## gas-phase formation of SiCl3CH2CH3 and AlH(C2H5)2 from SiHCl3 and Al(C2H5)3 via ligand exchange
ωB97X-D3(BJ) results
entropy of activation at 298 K and 1 bar (singlet pathway, from separated reactants): -205.4 J/(mol K)
ΔZPE‡ (singlet, relative to separated reactants): 10.9 kJ/mol

## gas-phase ligand exchange via proton transfer TiI4 + CH3CH(CH3)OH → Ti(CH3CH(CH3)O)I3 + HI
ωB97X-D3(BJ) results
entropy of activation at 298 K and 1 bar (singlet pathway, from separated reactants): -165.2 J/(mol K)
ΔZPE‡ (singlet, relative to separated reactants): -14.4 kJ/mol

## homogeneous gas reaction of Ru(C6H6) with N2O yielding RuO(C6H6) and N2 by transfer of an oxygen atom
ωB97X-D3(BJ) (ωB97X-V for some structures) results
entropy of activation at 298 K and 1 bar (singlet pathway, from separated reactants): -152.3 J/(mol K)
ΔZPE‡ (singlet, relative to separated reactants): 2.8 kJ/mol

## reaction InCl3(g) + SiH2Cl2(g) → In(SiHCl2)Cl2(g) + HCl(g)
ωB97X-D3(BJ) results
entropy of activation at 298 K and 1 bar (singlet pathway, from separated reactants): -150.5 J/(mol K)
ΔZPE‡ (singlet, relative to separated reactants): -7.7 kJ/mol

## the gas-phase reaction CoCp(CO) + Si(NH2)4 → CoH(NHSi(NH2)3)Cp(CO), second reactant: a molecular model of an amino group; surface modeled: silicon nitride
ωB97X-D3(BJ) results
entropy of activation at 298 K and 1 bar relative to the separated reactants on the triplet path: -155.8 J/(mol K)
zero-point energy contribution to the activation enthalpy relative to the separated reactants on the triplet pathway: -12.5 kJ/mol

## gas-phase protolysis WH2Cp2 + N2H4 → WH(NH2NH)Cp2 + H2
ωB97X-D3(BJ) results
entropy of activation at 298 K and 1 bar (singlet pathway, from separated reactants): -164.1 J/(mol K)
ΔZPE‡ (singlet, relative to separated reactants): -6.6 kJ/mol

## gas-phase oxidative addition Rh(C2H4)2(acac) + SiH4 → RhH(C2H4)2(SiH3)(acac), acac: acetylacetonate
ωB97X-D3(BJ) results
entropy of activation at 298 K and 1 bar (singlet pathway, from separated reactants): -151.0 J/(mol K)
ΔZPE‡ (singlet, relative to separated reactants): 8.9 kJ/mol

## homogeneous gas reaction in which Ir(CH2CHCH2)(CO)3 oxidatively adds NH3 to afford IrH(CH2CHCH2)(NH2)(CO)3
ωB97X-D3(BJ) results
entropy of activation at 298 K and 1 bar (singlet pathway, from separated reactants): -135.4 J/(mol K)
ΔZPE‡ (singlet, relative to separated reactants): -4.7 kJ/mol

## addition channel of the gas-phase MoO2Cl2 + SiH4 reaction leading to MoH(O)(SiH3O)Cl2
ωB97X-D3(BJ) results
entropy of activation at 298 K and 1 bar (singlet pathway, from separated reactants): -142.3 J/(mol K)
ΔZPE‡ (singlet, relative to separated reactants): 7.4 kJ/mol

## gas-phase abstraction Rh(Me-amd)(CO)2 + OH → Rh(CH3NC(CH2)NCH3)(CO)2 + H2O, Me-amd: N,N'-dimethylacetamidinate
ωB97X-D3(BJ) results
activation entropy ΔS‡ at 298 K and 1 bar for the doublet pathway from isolated reactants: -184.2 J/(mol K)
zero-point vibrational energy contribution to the enthalpy of activation from separated reactants along the doublet path: 2.2 kJ/mol

## gas-phase formation of MoH(O)2I and SiH3SiH2I from MoO2I2 and Si2H6 via ligand exchange
ωB97X-D3(BJ) results
entropy of activation at 298 K and 1 bar (singlet pathway, from separated reactants): -163.8 J/(mol K)
ΔZPE‡ (singlet, relative to separated reactants): 3.6 kJ/mol

## ligand exchange between PtCl2(CO)2 and SiH3N(CH3)2 to give Pt(N(CH3)2)Cl(CO)2 and SiH3Cl in the gas phase
ωB97X-D3(BJ) results
entropy of activation at 298 K and 1 bar (singlet pathway, from separated reactants): -210.1 J/(mol K)
ΔZPE‡ (singlet, relative to separated reactants): 10.0 kJ/mol

## gas-phase proton-transfer reaction Ga(C2H5)3 + N2H4 → Ga(NH2NH)(C2H5)2 + C2H6
ωB97X-D3(BJ) results
entropy of activation at 298 K and 1 bar (singlet pathway, from separated reactants): -172.1 J/(mol K)
ΔZPE‡ (singlet, relative to separated reactants): -4.0 kJ/mol

## gas-phase oxidative addition Rh(C2H4)Cp + H2O → RhH(C2H4)Cp(OH)
ωB97X-D3(BJ) results
entropy of activation at 298 K and 1 bar (singlet pathway, from separated reactants): -153.2 J/(mol K)
ΔZPE‡ (singlet, relative to separated reactants): 1.6 kJ/mol

## gas-phase reaction MoO2Br2 + Si(OH)(CH3)(OSiH3)2 → MoO(OSi(CH3)(OSiH3)2)(OH)Br2, second reactant: a molecular model of a silanol beside a methyl; surface modeled: a low-k organosilicate
ωB97X-D3(BJ) results
entropy of activation at 298 K and 1 bar (singlet pathway, from separated reactants): -220.8 J/(mol K)
ΔZPE‡ (singlet, relative to separated reactants): -3.6 kJ/mol

## gas-phase reaction MoO2Br2 + Si(NH2)4 → MoO(OSi(NH2)3)(NH2)Br2, second reactant: a molecular model of an amino group; surface modeled: silicon nitride
ωB97X-D3(BJ) (ωB97X-V for some structures) results
remark: another of the model's groups binds in the highest saddle, which may lie too low
entropy of activation at 298 K and 1 bar (singlet pathway, from separated reactants): -200.6 J/(mol K)
ΔZPE‡ (singlet, relative to separated reactants): 10.4 kJ/mol